Calculated properties

BaSrGa4O8 (Imm2) | PBEsol | calculated largest Eg near the Fermi energy 3.158 eV | calculated E_gap (HOMO-LUMO) 3.158 eV
monoclinic MgCd3S3Te (Cm, monoclinic), V_{S} (q = 0) center (site 4 of 6), simulation box of 32 atoms | r²SCAN+D4 | calculated largest Eg near the Fermi energy 1.293 eV | calculated E_gap (HOMO-LUMO) 1.293 eV
orthorhombic PdF4 (Fdd2, orthorhombic), O_{F} center (1-fold site), dopant: O, 3.12% | PBEsol | calculated largest Eg near the Fermi energy 0.563 eV | calculated E_gap (HOMO-LUMO) 0.170 eV
rhombohedral AgCl (R3m, rhombohedral), Se_{Cl} center (site 2 of 4), site fraction 1/16 | DD-RSH-CAM | calculated largest Eg near the Fermi energy 2.004 eV | calculated E_gap (HOMO-LUMO) 0.000 eV | maximum atom-resolved spin moment 0.430 μB [expt.: undoped AgCl (Fm-3m): band gap 3.28 eV]